Calculated properties

added Mo atom in a-Sc2O3, in the +6 charge state, mean over the most stable site of each cell by DFT-r2SCAN (remark: this method missed its lab check; a learned potential made the glass) => distance from Mo to its nearest atom 1.85 Å